First-principles data

Crystal & Symmetry & System & Theory & Remark & Result \\
\hline
NiMoF₆ & R3̄ & - & GGA-PBEsol & doubtful: the gap is so narrow that the bands may be crossed or inverted & calculated min. direct gap 0.077 eV \\
PtGe & P6₃/mmc & in the NiGe lattice & r²SCAN & doubtful & ⟨vF⟩ 11.74 10⁵ m/s \\
Ti₃TaMn₄ & Fmmm & - & r²SCAN & - & heat of formation -0.09 eV per atom \\
ScGeBiTe₄ & - & ultrathin sheet & HSEsol & doubtful & CBM depth below vacuum 4.98 eV \\